First-principles data

Calculations on a B atom (in B2H6; bonded to 3 H, and to O of the surface) of reacted B2H6 (rearranged) on hydroxylated monoclinic HfO$_2$(001) surface (7.6 bridging OH/nm²) (coverage = 0.95/nm2) with r2SCAN+rVV10 (remark: other products may be lower) yield a length of the shortest boron–hydrogen bond of 1.20 Å, a longest B–H bond of 1.35 Å, a d(B–O_surf) of 1.46 Å and a vertical position with respect to the top non-H surface atom prior to adsorption of 1.2 Å.